First-principles data

Task: estimate the r2SCAN+rVV10 result for CsBaP (space group P63/mmc, no. 194).
Answer: calculated minimum direct band gap 1.13 eV